Calculated properties

Si(100)-(2×1), with one H on each dimer atom, reaction Si-H* + VOCl3 → Si-VOCl2* + HCl (ligand exchange on a hydrogen-ended surface), 1.18 nm² cell | HSE06-D3(BJ)//r2SCAN+rVV10 with a ωB97M-V cluster correction (remark: not checked against measurements) | adsorption energy before reaction (negative if bound): -0.49 eV | reaction energy (from the separated reactants to the separated products): 0.26 eV | reaction energy (from the separated reactants to the adsorbed products, before desorption): 0.58 eV
CuCl(110) slab, ligand transfer Cl* + Ga(CH3)3 → CH3* + GaCl(CH3)2, which hands CH3 to a top Cu atom (originally bonded to 3 Cl), 1.60 nm² surface cell | rev-vdW-DF2//r2SCAN+rVV10 (remark: not checked against measurements; the whole slab distorted, so it may not be the real surface) | adsorption energy before reaction (negative if bound): -0.46 eV | reaction energy (from the separated reactants to the separated products, in the surface's lowest form found): 0.09 eV
α-cristobalite SiO2(101) with 4.9 single silanols per nm², reaction B-O-H* + ZrCl4 → B-O-ZrCl3* + HCl (next cycle's ligand exchange; following O-H* + BCl3 → O-BCl2* + HCl and then O-BCl2* + H2O → O-BCl(OH)* + HCl and then O-BCl(OH)* + H2O → O-B(OH)2* + HCl; the grafted B is bonded to one O of the surface), 1.63 nm² cell | RPBE//r2SCAN+rVV10 (remark: not checked against measurements) | adsorption energy before reaction (negative if bound): 0.15 eV | reaction energy (from the separated reactants to the separated products): 0.43 eV | reaction energy (from the separated reactants to the separated products, at the best site found): 0.33 eV | reaction energy (from the separated reactants to the adsorbed products, before desorption): 0.48 eV | desorption energy of the gaseous product: -0.05 eV
fivefold-coordinated site on GaF3(01-12), ligand transfer F* + BCl3 → Cl* + BFCl2, which hands Cl to a top Ga atom (originally bonded to 5 F; already with 2 Cl in place of as many F), 2.01 nm² surface cell | RPBE//r2SCAN+rVV10 (remark: not checked against measurements) | adsorption energy before reaction (negative if bound): 0.08 eV